Computed values

reaction Ru(C6H6)(chd)* → Ru(cyclo[CH2CHCHCHCHCH])(C6H6)* + H* on Ru(0001) precovered with 7.5 CO per nm², 1.59 nm² cell, chd: 1,3-cyclohexadiene / RPBE//rev-vdW-DF2 (remark: any barrier to entering the layer is left out) / Ea,app (from the gas-phase reactant) 1.35 eV
In1 P1, O_P–Si_In pair, charge 0, Cs symmetry, atom: the defect's Si, with 1 O and 3 P as neighbours / DFT (r2SCAN) / maximum eigenvalue of the atom's 3×3 on-site Hessian block (all other atoms frozen) 34.2 eV/Å² / self-force constant along the middle principal axis with the rest of the lattice frozen 14.0 eV/Å² / self-force constant along the softest principal axis with the rest of the lattice frozen 10.6 eV/Å²
the reaction PH3* → PH2* + H* on Si-terminated Mo5Si3(110) / optB88-vdW//rev-vdW-DF2 (remark: not checked against measurements) / energy change of the surface reaction, each species adsorbed on its own -1.00 eV
alpha-Al2O3 (R-3c), Ge on Al's site next to La on Al's site, charge 0, spin 1/2, about C1 symmetry, nucleus: O with 3 Al at 1.82 to 1.97 Å and 1 Ge at 1.96 Å, 1.96 Å from the atom with the most spin / r2SCAN on HSE06 geometries (remark: this charge is never the stable one) / ¹⁷O CQ 2.49 MHz / spin density integrated over the atom's Voronoi cell 0.113 electrons